First-principles data

Q: What does DFT-r2SCAN give for C interstitial (C_i) near the interface, nitrided SiO2 on 4H-SiC polar faces (1.2 Å into the amorphous SiO2 from interface 1, the Si face, (0001), of 4H-SiC against nitrided SiO2, bonded to 1 C + 1 H at charge +2, bonded to 1 C + 1 H + 2 Si at charge -2) (remark: one site in one model; one charge is only metastable; the defect moves or rebonds away from this site; the same calculation in HSE06 missed its lab check)?
A: The ε(0/-1) − E_VBM, 4H-SiC is 2.70 eV, the ε(0/-2) − E_VBM, 4H-SiC is 2.68 eV and the ε(-1/-2) − E_VBM, 4H-SiC is 2.66 eV.